Calculated properties

1. NH2/NH-terminated amorphous Si3N4 (4.3 NH2/nm², 4.3 NH/nm²), band of the symmetric N-H stretch of weakly hydrogen-bonded NH2 bonded to Si (one mode per cell), lateral cell size 1.2 nm²: rev-vdW-DF2 (remark: not checked against measurements; one small patch, and a learned potential made the glass) I_IR per cell (E ⊥ surface) 7.8 km/mol
2. tetragonal BaTiO3(001) film (space group P4mm) between two short-circuited SrO-terminated SrRuO3(001) electrodes, 17-cation-layer film, TiO2 termination, biaxial epitaxial strain of -1%, SrRuO3 (cubic perovskite) strained to the film lattice, abrupt monodomain model: PBEsol on r2SCAN+rVV10 geometries (remark: the same calculation in HSE06 missed its lab check; sensitive to spin; a band edge is near the Fermi level in r2SCAN+rVV10, so carriers may spill into the film) electron SBH at the interface on the tail side of the polarization vector 0.94 eV, electron injection barrier at the electrode to which the polarization points 0.05 eV, Schottky barrier for holes Φ_Bp (P away from the contact) 0.88 eV, hole SBH at the interface on the head side of the polarization vector 1.77 eV
3. a parallel bilayer of WSe2 in AbA BcB stacking, sites lettered from the bottom, anions in capitals, doped by two symmetric gates, carriers at 300 K, atoms held fixed, steps are vacuum above minus below, each extrapolated to the plane midway between the outermost atoms: r2SCAN+rVV10 (remark: this method missed its lab check) electrostatic potential difference across the stack at an electron concentration of 3×10¹³ cm⁻² -13.9 mV
4. He + Ba system (two neutral atoms in free space), μ < 0 if Ba is δ−, lowest-energy electronic solution found: scalar-relativistic r2SCAN μ at 0.35 Å separation 2.56 D, μ at 0.4 Å separation 3.05 D, μ at 0.45 Å separation 3.13 D, μ at 0.5 Å separation 0.94 D, μ at 0.6 Å separation 0.20 D, μ at 0.7 Å separation 0.24 D
5. hydroxylated monoclinic ZrO2(-111) with 4.5 bridging OH nm⁻², reaction butanal → butanal* (bound by its C and its O), in-plane cell area 1.33 nm², pressure of the gas 10 Pa: transition-state theory on HSE06-D3(BJ)//r2SCAN+rVV10 (remark: r2SCAN+rVV10 missed its lab check on sticking probabilities; includes a rearrangement of the surface; with estimated vibrations) base-10 logarithm of the unimolecular rate constant from the adsorbed state in s⁻¹ at 250 °C 10.7
6. porous OSG (SiCOH) network of composition Si27C18O45H54 with three Si atoms for every two methyl groups, one Ar atom, at the migration bottleneck of one glass model, centred 2.81 Å from the nearest atom before gas insertion, tightest contact 2.88 Å from guest Ar to host H: r2SCAN+rVV10 (remark: not checked against measurements; the glass is a bond-switching model; the top is approximate, as no saddle converged) permeation barrier (highest point on the lowest-barrier path through the glass, relative to the free gas) -0.11 eV, overall diffusion barrier along the optimal minimum-energy path (MEP) through the glass, referenced to the lowest-energy site 0.08 eV, zero-point contribution to the permeation barrier 0.01 eV
7. a parallel bilayer of InSe sliding from AbbA BccB to AbbA CaaC stacking, at +2% biaxial strain, sites lettered from the bottom, anions in capitals: optB86b-vdW (remark: not checked against measurements; sensitive to the choice of valence shells) interlayer cohesive energy 18.88 meV/Å², sliding barrier ΔE 23.12 meV per unit cell, interlayer sliding barrier per unit area 1.586 meV/Å², peak shear stress between the layers 340 MPa
8. Ga + Ir system (two neutral atoms in free space), zero of energy at infinitely separated atoms, lowest electronic state obtained: scalar-relativistic Hartree-Fock (remark: not checked against measurements; lacks spin-orbit coupling, which matters here) interatomic potential at 1 Å 181.1 eV, interatomic potential at 1.1 Å 115.0 eV, interatomic potential at 1.2 Å 73.93 eV, interatomic potential at 1.3 Å 47.22 eV, interatomic potential at 1.4 Å 30.24 eV, interatomic potential at 1.5 Å 19.13 eV
9. gaseous InMe3(NH3), name: amminetrimethylindium: ωB97M-V//ωB97X-D3(BJ) (remark: not checked against measurements; the ion is at best metastable) VDE (anion optimizes to a loose complex of fragments) 1.14 eV
10. gaseous Ti(O)H2, name: dihydridooxotitanium: B2GP-PLYP-D3(BJ)//ωB97X-D3(BJ) (remark: not checked against measurements) vertical ionisation energy (VIE) 10.41 eV, adiabatic ionization potential with rearrangement of the cation 7.48 eV, EA_vert 1.11 eV, adiabatic EA 1.54 eV, anion VDE 1.76 eV
11. Pt2Al3 (P-3m1), (11-20) top surface, current along [0001], single crystal with fully diffuse surfaces: r2SCAN + a Boltzmann size-effect model (remark: not checked against measurements; its bulk resistivity comes from a calculation that missed its lab check) thin-film resistivity at 295 K and 5 nm thickness 28.3 μΩ cm, thin-film resistivity at 295 K and 10 nm thickness 20.4 μΩ cm, thin-film resistivity at 295 K and 20 nm thickness 15.4 μΩ cm
12. wurtzite AlN with Mg on 12.5% of the cation sites and Ti on 12.5% of the cation sites, stress-free, one quasi-random Al36Mg6Ti6N48 cell: DFT (PBEsol) (remark: the same calculation in r2SCAN+rVV10 missed its lab check) ε_∞,⊥ 5.20, electronic dielectric constant along [0001] 5.62
13. SiClN(CH3)2* dissociation to N(CH3)2* + SiCl* on Si-terminated WSi2(112) (tetragonal phase): RPBE//rev-vdW-DF2 activation energy (E_a) relative to the adsorbed reactant state 0.05 eV
14. MoS2, recoiling S atom, 2H polytype, bonded to 3 Mo, 150-atom cell at 0 K, at r2SCAN+rVV10's lattice, kicked about 3° off [000-1], 128° from pointing at a bonded neighbour, on a line that passes 0.2 Å from the Mo atom 4.7 Å ahead, one trajectory after a recoil of 8.29 eV: r2SCAN meta-GGA (remark: not checked against measurements) total formation energy of the relaxed residual defects 6.01 eV
15. gas-phase reaction AlH2(OSiMe3) → AlH + SiMe3(OH): CCSD(T)//PBE0-D3(BJ) (remark: not checked against measurements) ΔH^‡(298 K), single step 312.9 kJ/mol
16. amorphous Al2O3 with 7.2 OH per nm², reaction O-H* + MoO2Cl2 → O-MoO2Cl* + HCl at a full inhibitor layer of ethanol (bound by EtOH + OH* → C2H5O* + H2O; 5.4 per nm²), 1.11 nm² cell: optB88-vdW//r2SCAN+rVV10 (remark: not checked against measurements; one patch of a glass that a learned potential made; the slab has a lower form) apparent barrier (transition state vs. separated reactants) -0.30 eV, activation barrier relative to the adsorbed state 0.61 eV, reaction energy before product desorption, relative to the separated reactants -0.37 eV, net reaction energy with reactants and products at infinite separation -0.58 eV
17. aqueous half-reaction [IrCl4(H2O)2] + e⁻ ⇌ [IrCl4(H2O)2]⁻: ωB97M-V/C-PCM//B3LYP-D4 with no outer waters and a literature proton hydration energy (remark: the same calculation in ωB97M-V/SMD missed its lab check) E° vs SHE 2.01 V
18. C1 P1 V3 (Cmcm, no. 63), r²SCAN meta-GGA geometry, axes labelled b, c, a from longest to shortest: HSE06 hybrid DFT specific Sharvin conductance, (001) plane 0.720 ×10¹⁵ S/m², specific Sharvin conductance, (100) plane 0.631 ×10¹⁵ S/m², specific Sharvin conductance, (010) plane 0.385 ×10¹⁵ S/m², specific Sharvin conductance, (110) plane 0.607 ×10¹⁵ S/m², specific Sharvin conductance, (101) plane 0.658 ×10¹⁵ S/m², specific Sharvin conductance, (011) plane 0.632 ×10¹⁵ S/m²
19. clean (111) surface of copper, reaction HfCp(NMe2)3 → Hf(C5H5)(NMe2)2* + NMe2* (HfCp(NMe2)3 = (cyclopentadienyl)tris(dimethylamido)hafnium) at a full inhibitor layer of butanethiol (bound by BuSH → C4H9S* + ½ H2; 6.1 per nm²), lateral cell area: 1.48 nm²: r2SCAN+rVV10 (remark: not checked against measurements; a surface atom is drawn up, over an unknown barrier; from a constrained structure, not a true saddle; includes a rearrangement of the surface; the inhibitors move aside, over an unknown barrier) apparent barrier (transition state vs. separated reactants) 2.75 eV, activation barrier relative to the adsorbed state 3.24 eV, increase in TS energy caused by the inhibitor, relative to the uninhibited surface, each at its best site 3.53 eV
20. amorphous In-Ga-Zn-O (In:Ga:Zn = 5:1:6), O atom (bonded to 2 In and 1 Zn; to 3 In and 1 Zn without the defect; 2.84 Å from the defect) at an O vacancy holding one H (charge +1; as H on metal; the missing O was bonded to 1 In, 1 Ga and 1 Zn; nearest metals Zn at 1.8 Å, Ga at 2.0 Å, In at 2.7 Å, Zn at 3.3 Å and Zn at 3.4 Å): r2SCAN meta-GGA (remark: such values missed their lab check; a learned potential made the glass) ¹⁷O quadrupolar coupling constant C_Q 3.17 MHz, asymmetry parameter of the nuclear quadrupole interaction 0.45
21. Ni2 Ta1 Te2 (Pnma, no. 62), relaxed using the r2SCAN functional, b the shortest axis and c the longest: PBEsol + Boltzmann transport with a constant mean free path (remark: the same calculation in r2SCAN missed its lab check; without dispersion, so weakly bound layers or chains may lie too far apart; the mean Hall coefficient's sign depends on the scattering that is assumed; so anisotropic that a polycrystal's value can lie far from the mean; numerically unsure, as it hardly conducts in one direction) ordinary low-field Hall coefficient R_H for B ∥ a at 295 K (negative for electrons) 6.68 ×10⁻¹⁰ m³/C, ordinary R_H (B ∥ b, B → 0, 295 K) -15.0 ×10⁻¹⁰ m³/C, ordinary weak-field Hall coefficient at 295 K with the field along the c axis (negative for electron-like carriers) 5.81 ×10⁻¹⁰ m³/C, low-field ordinary Hall constant at 295 K, averaged over field directions (positive if hole-like) -0.826 ×10⁻¹⁰ m³/C
22. non-crystalline SiO2 with 4.1 surface OH groups per square nanometer, reaction O-[C3H9Si]* + Ru(EtCp)2 → O-Ru(EtCp)* + [C3H9Si]EtCp (Ru(EtCp)2 = bis(ethylcyclopentadienyl)ruthenium) at a full inhibitor layer of (dimethylamino)trimethylsilane (bound by SiMe3(NMe2) + H* → SiC3H9* + C2H7N; 2.8 per nm²), less one molecule per cell,, in-plane cell area 1.45 nm², pressure of the gas 10 Pa: transition-state theory on rev-vdW-DF2//r2SCAN+rVV10 (remark: not checked against measurements; a higher saddle may lie on the way; from a constrained structure, not a true saddle; one patch of a glass that a learned potential made; the slab has a lower form; with estimated vibrations) base-10 logarithm of the unimolecular rate constant from the adsorbed state in s⁻¹ at 250 °C -27.2
23. Ti_Al substitution at the CSL Σ3 (112)[1-10] symmetric tilt boundary in Al3Sc with the L1_2 structure, substituted for Al where the boundary is most open, one solute atom per 1.64 nm² of grain boundary: r2SCAN meta-GGA (remark: not checked against measurements) segregation energy E_seg (zero: solute substituting in bulk Al3Sc, negative: bound) -0.07 eV
24. unimolecular decomposition BCl2Br⁻ → Br + BCl2⁻ in vacuum: ωB97M-V//ωB97X-D3(BJ) (remark: not checked against measurements) ΔE of dissociation at 0 K 3.40 eV